Simulation summary

At the HSE06 level, the (1 0 -1) surface of SrNb2O6 (strontium niobium oxide) (P2_1/c) (top layer O (out of Nb2O), then O, O, O, 2 Nb (out of Nb2O) and O, from the bulk band edges) shows an ionization potential of 8.80 eV.